Calculated properties

| compound | symmetry | system | measured | functional | result |
|---|---|---|---|---|---|
| Y2CuAgSn | Amm2, no. 38 | at 4 GPa | - | PET-OMAD-S (machine-learned potential) | min. optical phonon freq. at Γ (imag. as negative) 91.08 cm⁻¹ |
| La6LuScO2 | Fm-3m, no. 225 | +1% equibiaxial strain in (001), other strain components zero | - | MACE-MPA-0 (machine-learned potential) | min. optical phonon freq. at Γ (imag. as negative) -25.51 cm⁻¹ |
| In2SeBr4 | I4/mmm | - | - | DFT (LDA) | min. optical phonon freq. at Γ (imag. as negative) 25.25 cm⁻¹ |
| ZrO2 | Pca21, no. 29 | (010) biaxial strain, ε = +0.5% | unstrained ZrO2 (phase not stated): electronic permittivity 4.84, refractive index 2.13 | DFT (r2SCAN) | min. optical phonon freq. at Γ (imag. as negative) 120.3 cm⁻¹; mean high-frequency relative permittivity 5.032; directionally averaged long-wavelength refractive index 2.243 |
| TaAlRu3 | Cmcm, no. 63 | - | - | PET-MAD-S 1.6 (machine-learned potential) | min. optical phonon freq. at Γ (imag. as negative) 107.4 cm⁻¹ |
| NiAgIn | F-43m, no. 216 | - | - | hybrid DFT (HSE06) | min. optical phonon freq. at Γ (imag. as negative) 124.5 cm⁻¹ |
| YRu2GeSi | I4mm, no. 107 | (001) biaxial strain, ε = +2% | - | hybrid DFT (HSE06) | min. optical phonon freq. at Γ (imag. as negative) 124.5 cm⁻¹ |
| LiLa2AuO2Te2 | P-4m2, no. 115 | (001) biaxial strain, ε = -0.75% | - | DFT (r2SCAN) | min. optical phonon freq. at Γ (imag. as negative) 32.61 cm⁻¹; mean high-frequency relative permittivity 7.639; directionally averaged long-wavelength refractive index 2.764 |
| AuInO2 | R-3m, no. 166 | - | - | SevenNet-0 (machine-learned potential) | min. optical phonon freq. at Γ (imag. as negative) 71.74 cm⁻¹ |
| Pt2Si | I4/mmm | -1.2% biaxial strain in the (100) plane | - | PET-OMAD-S (machine-learned potential) | min. optical phonon freq. at Γ (imag. as negative) 159.9 cm⁻¹ |
| PtCu2Al | P4/mmm | - | - | vdW-DF | min. optical phonon freq. at Γ (imag. as negative) 100.3 cm⁻¹ |
| BaSrAgBi | F-43m, no. 216 | +4.5% equibiaxial strain in (111), other strain components zero | - | DFT (PBEsol) | min. optical phonon freq. at Γ (imag. as negative) 36.53 cm⁻¹ |